Simulation summary

bond cleavage in CH₃NCH* yielding CH₂NCH* + H* on ε-TaN(101̄1) terminated by N atoms by harmonic transition-state theory on optB88-vdW//rev-vdW-DF2 (remark: the same calculation in rev-vdW-DF2 missed its lab check on barriers) → log10 of the forward rate constant in s⁻¹ at 200 °C 0.0, log10 of the forward rate constant in s⁻¹ at 300 °C 2.2, log10 of the forward rate constant in s⁻¹ at 400 °C 3.7, log10 of the reverse reaction rate per site in s⁻¹ at unit coverages and 300 °C -2.6
amorphous In-Ga-Zn-O (In:Ga:Zn = 4:2:3), Zn atom (bonded to 4 O; to 5 O without the defect; 2.79 Å from the defect) at interstitial H (charge -1; as H on metal; nearest metals In at 1.8 Å, Ga at 2.3 Å, Ga at 2.7 Å, Zn at 2.8 Å and Zn at 3.0 Å) by LAK on r2SCAN geometries (remark: such values missed their lab check; a learned potential made the glass; usually not the lowest form at this charge) → nuclear quadrupole coupling constant C_Q of ⁶⁷Zn 37.0 MHz
a-InGaZnO₄ (low density, 5.24 g/cc), O atom (neighbours Zn at 1.83 Å (which has 4 O), Zn at 1.95 Å (4 O), In at 2.13 Å (5 O); 2.4 Å from the defect) at interstitial H (charge -1; as H on metal; nearest metals In at 1.8 Å, In at 1.9 Å, Zn at 2.8 Å, Zn at 3.0 Å and Zn at 3.3 Å) by r2SCAN ΔSCF (remark: not checked against measurements; a learned potential made the glass; usually not the lowest form at this charge; includes a lasting rearrangement of the glass; without the cell's charged background, about 0.2 eV higher per unit of positive charge) → oxygen 1s core-level binding energy minus its mean value in the film without defects -1.09 eV
C dangling bond (backed by three Si, a C adatom over a second-layer C) near the interface of SiO2 on the polar faces of 4H-SiC, 0.5 Å into the amorphous SiO2 from interface 1, the Si face, (0001), of 4H-SiC against SiO2, total charge 0, reaction: C• + H2 → C-H + H by r2SCAN+rVV10 (remark: one path at one site in one model; the released atom ends up bonded, not free; the same calculation in HSE06 missed its lab check) → relative energy of the initial state (zero: separated neutral dangling bond and H₂ gas molecule) -0.05 eV, energy of the transition state with respect to the neutral dangling bond plus free H₂ 0.51 eV, final-state energy relative to the isolated neutral dangling bond and gas-phase H₂ -2.18 eV, reaction energy from isolated reactants to isolated products 0.05 eV
OH-terminated amorphous Al₂O₃ (7.2 OH nm⁻²), tricarbonyl(trimethylenemethane)ruthenium adsorbed on a full inhibitor layer of aniline (bound by aniline + OH* → C6H6N* + H2O; 4.5 per nm²), less one molecule per cell,, supercell area of 1.11 nm² by r2SCAN+rVV10 (remark: one patch of a glass that a learned potential made; the slab has a lower form) → closest approach of the molecule's O to any inhibitor H atom 2.32 angstrom, precursor Ru height above the top non-hydrogen atom of the undisturbed layer 2.0 angstrom, net QTAIM (Bader) charge of the adsorbed species -0.02 e
Mg/O co-doped Al₀.₆₇Sc₀.₃₃N (4.17% Mg on metal sites, 4.17% O on anion sites) constrained to the flat-layered hexagonal geometry, σ = 0, single SQS configuration, Al₃₀Sc₁₆Mg₂N₄₆O₂ by r2SCAN+rVV10 (remark: not checked against measurements) → unit-cell parameter a 3.432 angstrom, c-axis lattice parameter 4.302 angstrom
CH₂NH₂* → CH₂* + NH₂* on the Si-terminated C49-TiSi₂(021) surface (a < c < b) by rev-vdW-DF2 (remark: not checked against measurements) → reaction energy with each species adsorbed separately -0.79 eV
HfSi (Pnma), 0.2 at% Si above stoichiometry by PBEsol + transition-state theory with r2SCAN vibrations (remark: the same calculation in r2SCAN missed its lab check on diffusion in compounds; a lower path may exist) → activation energy for net-transport (not tracer) diffusion of Si along the b axis at 300 °C 3.50 eV, log10 of the mass-transport (non-tracer) diffusion coefficient of Si along the b axis in cm²/s at 100 °C -53.3, log10 of the mass-transport (non-tracer) diffusion coefficient of Si along the b axis in cm²/s at 300 °C -36.9, log10 of the mass-transport (non-tracer) diffusion coefficient of Si along the b axis in cm²/s at 400 °C -32.3
aqueous conversion of [Cu(H3SiO4)2(H2O)4] (octahedral, doublet, ligand bound by 2 O, protonated at O ×6) to [Cu(H3SiO4)2(H2O)2] (square planar, doublet, ligand bound by 2 O, protonated at O ×6), balanced by liquid water; ligand, in any protonation state: silicate by r2SCAN-D4/SMD//B3LYP-D4 with no outer waters (remark: not checked against measurements) → Gibbs energy change under standard-state conditions at 25 °C -14.6 kJ/mol
wurtzite AlN (P6₃mc), Sn atom occupying an Al lattice site, optimal growth conditions for doping, Sn at 0 eV and Al at -2.23 eV on a chemical-potential scale where the pure elements are 0 by r2SCAN with HSE06 band edges (remark: not checked against measurements) → formation energy at the VBM for charge state +1 -0.73 eV, formation energy at the VBM for charge state 0 3.98 eV, formation energy at the VBM for charge state -1 8.40 eV, formation energy at the VBM for charge state -2 14.34 eV, formation energy at the VBM for charge state -3 20.46 eV, energy of defect formation with the Fermi level at the gap centre 2.07 eV
β-Si3N4(0001) with 6.0 NH2 and 6.0 NH per nm², C atom (in CH2O; bonded to 2 H and O, and to N of the surface) of reacted HCHO (turned into CH4NO (with NH2 from the slab, on Si)), coverage 0.67 per nm² by PBEsol ΔSCF on r2SCAN+rVV10 geometries (remark: its lab check passed, but had no case like this; other products may be lower) → C 1s binding energy (referenced to the vacuum level of the adsorbate-free surface, calibrated to one measured line) 291.30 eV
pair of neutral C and Os atoms in vacuum, lowest state found, referenced to the free atoms by scalar-relativistic ωB97M-V (remark: not checked against measurements) → interatomic potential at 0.5 Å 692.2 eV, interatomic potential at 0.6 Å 383.0 eV, interatomic potential at 0.7 Å 217.4 eV
decomposition of adsorbed BHN(CH₃)₂ to adsorbed N(CH₃)₂ and adsorbed BH on the Mo(110) surface by RPBE//rev-vdW-DF2 (remark: not checked against measurements) → reaction energy with each species adsorbed separately 0.57 eV
interstitial H in amorphous In-Ga-Zn oxide (In:Ga:Zn = 2:1:2) by HSE06 (remark: a learned potential made the glass; not checked against measurements; only 4 of 28 sites gave a value; in r2SCAN it would probably ionise first at some sites; a larger cell would probably lower r2SCAN's barrier at most sites) → standard deviation across sites of the minimum activation energy for a single hop of H from a metal to a hydroxyl, in the -1 charge state 0.22 eV
silanol-terminated SiO₂ (α-cristobalite, (101) face) with 4.9 single ≡Si–OH sites per nm², Hf atom (in C2H7HfO2; bonded to H and 2 O, and to 2 O of the surface) of the adsorbed product of the step O-Hf(OMe)3* → O-HfH(OMe)2* + H2C=O (earlier: Hf(OMe)4 monomer binds at O-H and loses OMe as MeOH), surface coverage 0.61 nm⁻² by PBEsol ΔSCF on r2SCAN+rVV10 geometries (remark: not checked against measurements; the product may have lower forms; less sure for a transition metal in a compound) → core-level Hf 4f7/2 binding-energy shift (relative to Hf bonded to 4 O in gaseous Hf(OMe)4) 0.78 eV
twofold-coordinated N with a dangling bond (bonded to two Si) near Si₃N₄/Al₀.₂₅Ga₀.₇₅N interfaces on polar Al₀.₂₅Ga₀.₇₅N faces, 1.8 Å into the amorphous Si3N4 from interface 2, the N face, (000-1), of Al0.25Ga0.75N against Si3N4, total charge 0, reaction: among the atoms of N• + H2, a step that breaks N-H and N-H and forms N-Si, N-H and Si-H by r2SCAN + transition-state theory with a kT/h prefactor (remark: one path at one site in one model; a more direct path may be much lower; the products have a lower arrangement; not checked against measurements) → base-10 logarithm of the reverse rate constant (s⁻¹) including zero-point energy at 125 °C 9.4, base-10 logarithm of the reverse rate constant (s⁻¹) including zero-point energy at 400 °C 11.1
an isolated pair of neutral Zn and Tc atoms, lowest electronic state found, relative to the separate atoms by scalar-relativistic CCSD(T) (remark: not checked against measurements) → interatomic potential at 2.2 Å 0.671 eV, interatomic potential at 2.4 Å 0.176 eV
zinc-blende SiGe (F4̄3m), Ge vacancy neighboring F in an interstitial position, an ordered alloy, charge -2, spin 1/2, about Cs symmetry, nucleus: Si with 4 Ge at 2.40 Å, 6.13 Å from the atom with the most spin, mean of 2 alike by DD-PBE0 on HSE06 geometries (remark: the isotropic part lacks core polarization) → ²⁹Si isotropic hf coupling (Axx + Ayy + Azz)/3 -12.0 MHz, b(²⁹Si) (A∥ = a + 2b) -1.19 MHz
amorphous In-Ga-Zn-O (In:Ga:Zn = 1:3:2), O atom (neighbours Ga at 1.85 Å (which has 5 O), Zn at 1.92 Å (4 O), Zn at 1.94 Å (4 O)), defect-free, melt-quenched sample 3, broadened by 1 eV, energy scale aligned to the experimental peak of ZnO by r2SCAN with half a core hole (remark: not checked against measurements; a learned potential made the glass) → O K-edge absorption cross section at the 1st of 3 peaks 1.38 Mb, X-ray absorption cross-section σ at the 2nd of 3 O K-edge peaks 0.55 Mb, oxygen K-edge X-ray absorption cross section at peak 3 of 3 0.55 Mb
amorphous In-Ga oxide (In:Ga = 3:1), In atom (neighbours O at 2.06, 2.08, 2.08 and 2.17 Å; nearest metal Ga at 3.15 Å; 2.14 Å from the defect) with the most spin in its sphere at an O vacancy (charge +1; the missing O was bonded to 3 In; nearest metals In at 2.1 Å, In at 2.3 Å, In at 2.4 Å, In at 2.8 Å and Ga at 3.7 Å) by HSE06 on r2SCAN geometries (remark: not checked against measurements; a learned potential made the glass; it may ionize in a larger cell; this method's Ga and In couplings were 30 to 70% too small in two measured radicals; the isotropic part lacks core polarization; this form is never the stable one in HSE06) → isotropic hyperfine interaction with the indium-115 nucleus 1324 MHz, ¹¹⁵In HFCC (smallest-magnitude principal component) 1281 MHz, intermediate-magnitude principal value of the ¹¹⁵In hyperfine tensor 1282 MHz, largest-magnitude eigenvalue of the In-115 hyperfine matrix 1409 MHz
SiF₃⁺ + NCO⁻ channel in the electron-impact ion-pair dissociation of gas-phase SiF₃(NCO) by CCSD(T)//ωB97X-D3(BJ) (remark: not checked against measurements) → thermodynamic energy threshold E_thr at 0 K 11.03 eV
gas-phase formation of TiBr₃Cl and AlBrCl₂ from TiBr₄ and AlCl₃ via ligand exchange by PW6B95-D3(BJ)//ωB97X-D3(BJ) (remark: not checked against measurements) → enthalpy change of the reaction at 298 K 2.7 kJ/mol
gaseous Si(allyl)Cl3⁺, doublet, cation of: (allyl)trichlorosilane by ωB97X-D3(BJ) → energy of zero-point vibrations 2.070 eV
gas-phase reaction HN(CH3)2 + cyclo[OSiH2OSiH2] → CH3N(CH3)SiH2OSiH2OH, second reactant: a molecular model of a siloxane ring of two Si; surface modeled: silica by CCSD(T)//ωB97X-D3(BJ) (remark: not checked against measurements) → enthalpy change of the reaction at 298 K -90.3 kJ/mol
Rh (Fm3̄m), F interstitial at the 60° 1/2⟨110⟩ dislocation, Burgers vector b = 1/2⟨110⟩, ξ = ⟨110⟩, glide on (111), linear defect density of 1 per 8.0 Å by PBEsol (remark: the same calculation in r2SCAN missed its lab check in other metals) → Eb to the dislocation, positive if attractive 2.29 eV
a-InZnO (In:Zn = 1:1), O atom (bonded to 3 In and 1 Zn at 2.19 to 2.26 Å), pristine structure from quench run 2 by LAK on r2SCAN geometries (remark: such values missed their lab check; a learned potential made the glass) → ¹⁷O quadrupole coupling C_Q (eQV_zz/h) -2.47 MHz
gaseous Zn(OEt)2, name: diethoxozinc by binary-encounter-Bethe (BEB) theory on Hartree-Fock orbitals with an ωB97M-V threshold (remark: not checked against measurements) → total electron impact ionisation cross-section at 10 eV 0.0408 Å², total electron impact ionisation cross-section at 12 eV 0.346 Å², total electron impact ionisation cross-section at 15 eV 1.41 Å², total electron impact ionisation cross-section at 20 eV 4.44 Å², total electron impact ionisation cross-section at 30 eV 9.42 Å², total electron impact ionisation cross-section at 50 eV 14.1 Å²
bare Cu(111), RuO4 adsorbed on a full inhibitor layer of 1,2,4-triazole (bound by triazole → C2H2N3* + ½ H2; 5.4 per nm²), 1.48 nm² cell by rev-vdW-DF2//r2SCAN+rVV10 (remark: not checked against measurements; it binds more strongly between the inhibitors) → adsorption energy for molecular (undissociated) adsorption, negative if favorable -0.41 eV
gas-phase dissociation Hf(MeCp)2Me(OMe) → Hf(MeCp)Me(OMe) + MeCp by B2GP-PLYP-D3(BJ)//ωB97X-D3(BJ) (remark: not checked against measurements) → dissociation energy at 0 K 4.27 eV
gas-phase dissociative ionization e⁻ + Mg(OH)(OMe) → Mg(OMe)⁺ + OH + 2 e⁻ by r2SCAN-D4//ωB97X-D3(BJ) (remark: not checked against measurements) → thermodynamic energy threshold E_thr at 0 K 11.88 eV
surface-hydroxylated m-HfO₂(1̄11) (2.3 OH_t and 2.3 OH_br per nm²), C atom (bonded to H, 2 C and Mg, and to Hf of the surface) of intact adsorbed MgCp2, surface coverage 0.76 nm⁻² by PBEsol ΔSCF on r2SCAN+rVV10 geometries (remark: its lab check passed, but had no case like this; partly dissociated, with a bond stretched by over 18%) → C 1s binding energy (referenced to the vacuum level of the adsorbate-free surface, calibrated to one measured line) 288.57 eV
Si(100)-(2×1), with one H on each dimer atom, reaction MoOF4 → MoOF3* + F* (opening one of the surface's Si-Si bonds), 1.18 nm² cell by HSE06-D3(BJ)//r2SCAN+rVV10 (remark: not checked against measurements) → reaction energy from the separated reactants to the adsorbed products -0.61 eV